AgMn2GaTe4 [I-42m] (on the lattice of AgCd2GaTe4) was studied in r²SCAN, where its magnetic moment equals 1.25 μ_B/atom.
tetragonal FeV2InN [P4/mmm, No. 123] (in the FeCo2InN lattice) was studied in rMGGAC, where its magnetic moment equals 0.41 μ_B/atom.